SrSiN2 in P4/nmm by PET-MAD-S 1.6 (machine-learned potential) => bulk modulus 148 GPa
delafossite CuScO2 in #166, under uniaxial strain of +2.4% in the [0001] direction, other dimensions fixed by PBE => energy relative to the unstrained cell 7.566 meV/atom
tetragonal SnBeSi2P4 in #82, at a pressure of 4 GPa by LAK => density of states within about 0.2 eV of the Fermi level 0.393 states/eV per atom
CaAu2ZrS4 in Pc by PBEsol => formation energy -1.03 eV/atom
hexagonal Co3Hf3GeSi2 in #174 by r²SCAN => density of states within about 0.2 eV of the Fermi level 0.488 states/eV per atom, spin polarisation near the Fermi level 13.42 %, largest spin moment on one atom 0.443 μB
BAlAsSb in P3m1 by SevenNet-l3i5 (machine-learned potential) => lowest optical phonon at the zone centre (negative if imaginary) 87.95 cm⁻¹
rock-salt PbSe in Fm-3m by PBEsol => density 8.400 g/cm³, mean distance to the nearest neighbour 3.047 Å, lattice constant a 6.094 Å, mean distance from the Pb site to its 6 nearest neighbours 3.047 Å; vs experimental value: density 8.1 g/cm³ (300 K), a = 6.124 Å (halite, 298 K)
GaAlSb2 in Pmc21 by MACE-MPA-0 (machine-learned potential) => bulk modulus 51 GPa
orthorhombic BiFe2AsO6 in #36 by PBE+U => calculated gap between filled and empty bands at the mesh's k-points, which can be wider than the band gap (0 if under 0.1 eV) 2.47 eV
HfSn2S3Se3 in Cm by r2SCAN+rVV10 => mean electron effective mass 0.70 m_e
orthorhombic ordered SnSe0.5Te0.5 in #38, under biaxial strain of +3% in the (001) plane by rev-vdW-DF2 => volume 31.1 Å³/atom
tetragonal ordered Sc0.5Al0.5N in #123 by r2SCAN0 => calculated band gap 2.90 eV
triclinic Cr3V4NaO12 in #1 by PBE+U => formation energy -2.29 eV/atom
Ba3SnTi2O9 in P4/mmm, +0.8% uniaxial strain along [001] by PET-OMat-S (machine-learned potential) => energy relative to the unstrained cell 0.569 meV/atom, uniaxial stress, positive in tension 1.665 GPa
rhombohedral GaInSe3 in #155 by LDA => calculated band gap 0.00 eV
monoclinic ordered Co2Hf0.5Zr0.5Si2 in #12 by SevenNet-0 (machine-learned potential) => volume 13.5 Å³/atom